Computed values

Compound; System; Method; Remark; (+1/0) charge transition level above the VBM of Si₀.₇₅Ge₀.₂₅ [eV]
Si vacancy near the interface of HfO₂/SiO₂ on Si₀.₇₅Ge₀.₂₅(001) strained in-plane to Si; 3.1 Å from interface 1 into the Si₀.₇₅Ge₀.₂₅, whose upper (001) face abuts SiO₂; r²SCAN; "one site in one model; one charge is only metastable; the same calculation in HSE06 missed its lab check"; -0.21